Computed values

w-aluminium nitride, Ga–S defect pair (Ga_Al–S_N), charge 0, spin 1/2, about Cs symmetry, nucleus: Al with 4 N at 1.89 to 1.92 Å, 2.64 Å from the atom with the most spin, mean of 2 alike | PBEsol on HSE06 geometries (remark: the isotropic part lacks core polarization) | isotropic component of the aluminum-27 hyperfine interaction 5.06 MHz | ²⁷Al dipolar hyperfine coupling b (A∥ = a_iso + 2b) 4.92 MHz